{"formula": "Ta-Au compound TaAu", "sg": "P4/nmm", "xc": "r2SCAN", "electronic density of states at the Fermi level N(E_F) [per eV per atom]": 0.69}
{"formula": "La-Pt-Cu-Al compound LaPtCuAl2", "sg": "P4/nmm", "xc": "r2SCAN", "electronic density of states at the Fermi level N(E_F) [per eV per atom]": 0.72}
{"formula": "hafnium germanide HfGe", "sg": "Pnma", "xc": "r2SCAN", "electronic density of states at the Fermi level N(E_F) [per eV per atom]": 0.17}
{"formula": "barium lanthanum copper germanide BaLaCu2Ge2", "sg": "P-3m1", "xc": "r2SCAN", "electronic density of states at the Fermi level N(E_F) [per eV per atom]": 0.41}
{"formula": "titanium palladium silicide TiPdSi", "sg": "P21/m", "xc": "r2SCAN", "electronic density of states at the Fermi level N(E_F) [per eV per atom]": 0.37}
{"formula": "Ti-Fe-Al compound TiFeAl5", "sg": "P4/mmm", "xc": "r2SCAN", "electronic density of states at the Fermi level N(E_F) [per eV per atom]": 0.42}
{"formula": "Ti3PdZn6", "sg": "P21/m", "xc": "r2SCAN", "electronic density of states at the Fermi level N(E_F) [per eV per atom]": 0.47}
{"formula": "Sr-Ir-Pd compound Sr8IrPd2", "sg": "C2/m", "xc": "r2SCAN+rVV10", "electronic density of states at the Fermi level N(E_F) [per eV per atom]": 0.55}
{"formula": "η-W3Co3N", "xc": "r2SCAN", "electronic density of states at the Fermi level N(E_F) [per eV per atom]": 0.58}
{"formula": "V4Mn3Ni", "sg": "Pmmm", "xc": "r2SCAN", "electronic density of states at the Fermi level N(E_F) [per eV per atom]": 0.69}
{"formula": "Hf-Fe-Ga compound HfFe6Ga6", "sg": "Immm", "xc": "r2SCAN", "electronic density of states at the Fermi level N(E_F) [per eV per atom]": 0.37}
{"formula": "Y-Al-Sn compound Y2AlSn2", "sg": "P4/mbm", "xc": "r2SCAN", "electronic density of states at the Fermi level N(E_F) [per eV per atom]": 0.52}